Crystal & System & Method & Remark & ¹⁷O quadrupole coupling constant (C_Q) [MHz] & Asymmetry parameter of the nuclear quadrupole interaction \\
\hline
a-InGaZnO$_4$ (cooling rate 270 K/ps) & O atom (bonded to 2 In and 2 Zn; 3.61 Å from the defect) at an O vacancy (charge +2; the missing O was bonded to 1 In, 1 Ga and 1 Zn; nearest metals In at 2.6 Å, Zn at 2.7 Å, Zn at 2.8 Å, Ga at 2.9 Å and In at 3.1 Å) & DFT-r2SCAN & such values missed their lab check; a learned potential made the glass; includes a lasting rearrangement of the glass & 2.74 & 0.62 \\